Calculated properties

With r2SCAN+D3(BJ), we obtain for cyclohexasulfur (sulfur) (+2.25% (0001) biaxial strain) an electron effective mass m* of 1.00 mₑ.
With DFT-PBEsol, we obtain for scandium oxide (Sc2O3) in Pbca an electron effective mass m* of 2.44 mₑ.
Calculations on MgGe2Sn2O5 in Cm with AM05 (remark: doubtful: the cell's symmetry or starting geometry may have kept it from a lower structure) yield an electron effective mass m* of 0.48 mₑ.
Calculations on Pb2MgZnS4 in Pm with DFT-HSE06 yield an electron effective mass m* of 0.60 mₑ.
Calculations on ordered Ge0.5Si0.5O2 in Fdd2 with DFT-PBEsol yield an electron effective mass m* of 0.50 mₑ.
With BEEF-vdW, we obtain for SBN50 (BaSrNb4O12) in P2/m (+1.2% (100) biaxial strain) an electron effective mass m* of 0.82 mₑ.
Calculations on hexagonal diamond silicon (strained +1.5% in shear between [11-20] and [0001]) with DFT-PBEsol (remark: doubtful: the gap is so narrow that the bands may be inverted) yield an electron effective mass m* of 0.27 mₑ. As measured, unstrained Si (phase not stated) has an electron mass of 0.19 m_e (lowest value of the anisotropic mass).
Calculations on ordered Sc0.5In0.5N in P3m1 (-2.4% uniaxial deformation along [0001]) with WC yield an electron effective mass m* of 0.19 mₑ.
With DFT-HSE06, we obtain for PbZn4S3Se2 in R3m an electron effective mass m* of 0.96 mₑ.
With DFT-r2SCAN, we obtain for In2Si2O7 in C2/m (-0.8% uniaxial strain along [001]) an electron effective mass m* of 0.38 mₑ.
Calculations on C16H11ClO in P1 (under biaxial strain of +1% in the (001) plane, other dimensions fixed) with HSE06+D3(BJ) (remark: doubtful) yield an electron effective mass m* of 5.70 mₑ.
Calculations on MgCd3Zn2S6 in P3m1 (-2% (11-20) biaxial strain) with DFT-PBEsol yield an electron effective mass m* of 0.17 mₑ.
Calculations on MgAlInHfO6 in R3 with WC yield an electron effective mass m* of 0.39 mₑ.
Calculations on K3SeF in Pm-3m (using the K3TeF cell parameters) with PBEsol+D3(BJ) yield an electron effective mass m* of 0.29 mₑ.
Calculations on Sr2NbN3 in C2/c with DFT-PBEsol (remark: doubtful) yield an electron effective mass m* of 0.96 mₑ.
With HISS+SOC, we obtain for CBrN in R3m an electron effective mass m* of 0.89 mₑ.
With DFT-r2SCAN, we obtain for FrCrS2 in R-3m an electron effective mass m* of 0.49 mₑ.
Calculations on Be2BO3H in R-3c (under biaxial strain of +3% in the (0001) plane, other dimensions fixed) with r2SCAN+rVV10 yield an electron effective mass m* of 1.41 mₑ.
Calculations on Sr4Bi2S in I4/mmm with DFT-PBEsol yield an electron effective mass m* of 0.05 mₑ.
With DFT-HSE06, we obtain for cesium uranyl chloride (Cs2UO2Cl4) in C2/m (+1.5% (001) biaxial strain) (remark: doubtful) an electron effective mass m* of 7.86 mₑ.
Calculations on Te2O2SeS in Pm (+1% biaxial strain in the (001) plane) with DFT (LDA) yield an electron effective mass m* of 0.27 mₑ.
With rVV10, we obtain for C9H8BrNO2 in P-1 (under an applied pressure of 8 GPa) (remark: doubtful) an electron effective mass m* of 2.91 mₑ.
Calculations on K3TeO3F3 in R3 with DFT-r2SCAN yield an electron effective mass m* of 0.77 mₑ.
Calculations on RbAgF6 in R-3m with DFT-PBEsol (remark: doubtful) yield an electron effective mass m* of 3.08 mₑ.
Calculations on copper metasilicate (CuSiO3) in Pmma with rev-vdW-DF2 (remark: not the ground state; doubtful: the gap is so narrow that the bands may be inverted) yield an electron effective mass m* of 2.45 mₑ.
Calculations on Ca2Ge4Se3S3 in P2/m with DFT-r2SCAN yield an electron effective mass m* of 0.24 mₑ.
With DFT (LDA), we obtain for C8H2Cl4O4 in C2/m (remark: doubtful) an electron effective mass m* of 2.31 mₑ.
Calculations on Ag3AsO3 in R3c (+0.75% (0001) biaxial strain) with DFT-PBEsol yield an electron effective mass m* of 1.22 mₑ.
With DFT-PBEsol, we obtain for CsSrCaO6I in R3 an electron effective mass m* of 0.66 mₑ.
With DFT-r2SCAN, we obtain for SrSnSb2O8 in C2/m an electron effective mass m* of 0.37 mₑ.
Calculations on C3H12AlN in R3m (under an applied pressure of 1 GPa) with r2SCAN+D3(BJ)-ATM (remark: doubtful) yield an electron effective mass m* of 1.63 mₑ.
Calculations on Ba2AgSbO6 in I4/m with DFT-PBEsol (remark: doubtful) yield an electron effective mass m* of 1.94 mₑ.